Ti2Mo2C3 (space group C2/m) by r²SCAN => E_f -0.6 eV per atom
HoMo6Se8 (space group R-3) by r²SCAN => E_f -0.8 eV per atom
V0.25Ti0.75N (space group Fm-3m), random alloy by r²SCAN => E_f -1.8 eV per atom
NaCaAlF6 (space group P321) by r²SCAN => E_f -3.8 eV per atom
SrW0.1Mo0.9O4 (space group I41/a), statistically disordered mixed crystal by r²SCAN => E_f -2.8 eV per atom
Ba2Au (space group C2/m) by r2SCAN+rVV10 => E_f -0.5 eV per atom
FeVTe2 (space group Pmna) by r2SCAN+rVV10 => E_f -0.3 eV per atom
Ca0.5Ba0.5F2 (space group Pnma), statistically disordered mixed crystal by r²SCAN (remark: The cell didn't keep the structure that is given, since its atoms lie 0.36 Å (rms) from their sites, so its values are those of a distorted form) => E_f -4.1 eV per atom